Simulation summary

We ran HSE on the Sr2Pd2Bi3(100) surface in C2/m, monoclinic (15.9 Å slab) (remark: doubtful: it includes the strain energy of another functional's geometry) and found that its specific surface energy is 0.37 J/m². When the Ta2NbRu(110) surface in Fm-3m, cubic (6.8 Å slab) is calculated with r²SCAN+SOC, the specific surface energy is 2.77 J/m². When Ni3GeSi2 in P2_1/m, monoclinic is calculated with rev-vdW-DF2 (remark: doubtful: it includes the strain energy of another functional's geometry), the ΔEf is -0.35 eV atom⁻¹. When a neutral H interstitial in CsMnVCl6 in P312 (27-atom cell) is calculated with GGA-PBEsol, the electronic density of states near the Fermi level (within about 0.4 eV) is 0.424 states/eV per atom, the spin polarization near the Fermi level is 100 %, the cell spin magnetic moment is 22 μ_B and the largest single-site spin moment (m_max) is 4.371 μ_B. When the BiGaSe3(010) surface in P2_1/m, monoclinic (15.6 Å slab) is calculated with DFT-LDA (remark: doubtful: the cells may differ in a second way, such as a distortion that only some of them made, so their differences needn't come from the stated change), the conduction band minimum below the vacuum level is 4.51 eV. When the KNCO(11-20) surface in R3m, rhombohedral (6.2 Å slab) is calculated with BLYP, the conduction band minimum below the vacuum level is 0.70 eV. When Ni12CrGe5 in P-62m (far pair) is calculated with DFT-LDA, the electronic density of states near the Fermi level (within about 0.4 eV) is 0.754 states/eV per atom, the spin polarization near the Fermi level is 20.97 %, the cell spin magnetic moment is 5.624 μ_B and the largest single-site spin moment (m_max) is 2.338 μ_B. When the Ga2AlN2P(100) surface in Imm2, orthorhombic (10.2 Å slab) is calculated with PET-MAD-S 1.6 (machine-learned potential), the specific surface energy is 1.03 J/m². When a neutral Ge-on-Pd antisite (14-fold site) in La2Pd5Ge2 in P4/mmm (36-atom cell) is calculated with GGA-PBEsol, the electronic density of states near the Fermi level (within about 0.4 eV) is 0.432 states/eV per atom. We ran GGA-PBEsol on Be substituting for Al in Al in I4/mmm (1 in 36) and found that its electronic density of states near the Fermi level (within about 0.4 eV) is 0.372 states/eV per atom. When the (001) surface of Cr2Pd6Ni in Fmmm (11.6 Å film) is calculated with GGA-PBEsol (remark: not the ground state), the nearest-neighbor distance averaged over all atoms is 2.556 angstrom, the slab thickness d between the centres of the outermost atoms is 9.626 angstrom and the minimum distance between any two atoms is 2.526 angstrom. We ran r²SCAN on the V7Co(100) surface in I4/mmm, tetragonal (4.1 Å slab) and found that its nearest-neighbor distance averaged over all atoms is 2.352 angstrom, its slab thickness d between the centres of the outermost atoms is 2.332 angstrom and its minimum distance between any two atoms is 2.299 angstrom. When the FeCo8Ni3(10-10) surface in P-31m, trigonal (11.1 Å slab) is calculated with GGA-PBEsol, the WF is 4.57 eV. When a neutral Ni-on-Y antisite in Y2Ir3NiAl4 in P-4m2 (30-atom cell, from the pure elements) is calculated with PET-OMat-S (machine-learned potential), the defect formation energy is 3.50 eV. We ran r²SCAN on Hf6Zn7 in R-3m and found that its atomic volume is 17.2 Å³/atom. When a (100)-cut slab of potassium cuprate(III) (ca. 9 Å thick, outermost potassium exchanged for rubidium) is calculated with r²SCAN, the ionization energy is 3.46 eV. When the UIrAl(10-10) surface in P-62m, hexagonal (17.7 Å slab) is calculated with GGA-PBEsol, the electronic density of states near the Fermi level (within about 0.2 eV) is 1.787 states/eV per atom, the spin polarization near the Fermi level is 54.19 % and the largest single-site spin moment (m_max) is 1.923 μ_B. We ran TASK on InSiTe3 in P-31m, trigonal and found that its calculated largest Eg near the Fermi energy is 1.050 eV and its calculated HOMO-LUMO gap is 1.050 eV. When TaV2N in C2/m is calculated with GGA-PBEsol, the atomic volume is 12.1 Å³/atom. We ran SevenNet-0 (machine-learned potential) on Hf3WPd4Si4 in Pm, monoclinic and found that its GH is 46.12 GPa, its Hill Young's modulus EH is 127.7 GPa, its ω_max(Γ) of the simulation cell is 337.2 cm^-1, its Poisson's ratio (Voigt–Reuss–Hill average) is 0.384, its longitudinal sound velocity vl (polycrystalline) is 4.711 km/s and its transverse elastic wave velocity in the polycrystal is 2.046 km/s. We ran r²SCAN on the MoNi2(10-10) surface in P6/mmm, hexagonal (10.5 Å slab) and found that its electronic density of states near the Fermi level (within about 0.2 eV) is 1.052 states/eV per atom. We ran r²SCAN on NiPt in P2/m, monoclinic and found that its mean Pt–neighbor distance (12 nearest neighbors) is 2.676 angstrom. We ran r²SCAN on the SrCu2In5(001) surface in C2/m, monoclinic (8.1 Å slab) and found that its nearest-neighbor distance averaged over all atoms is 2.702 angstrom, its slab thickness d between the centres of the outermost atoms is 6.735 angstrom and its minimum distance between any two atoms is 2.600 angstrom. We ran HSE on the ZnAlNO(100) surface in Pca2_1, orthorhombic (11.0 Å slab) and found that its nearest-neighbor distance averaged over all atoms is 1.828 angstrom, its slab thickness d between the centres of the outermost atoms is 9.317 angstrom and its minimum distance between any two atoms is 1.747 angstrom.